Calculated properties

We ran PBEsol on HSE06 geometries on a complex of B incorporated on the Al sublattice and Li incorporated on the Al sublattice in 2H-AlN (charge -1, spin 1/2, about C1 symmetry, nucleus: N with 1 B at 1.67 Å and 3 Al at 1.93 to 1.94 Å, 2.5 Å from the atom with the most spin) and found that its isotropic ¹⁴N hfcc is 12.3 MHz, its nitrogen-14 anisotropic hyperfine parameter (A∥ − a)/2 is 5.44 MHz, its ¹⁴N NQCC is 1.54 MHz and its atomic spin population (Voronoi partitioning) is 0.104 electrons.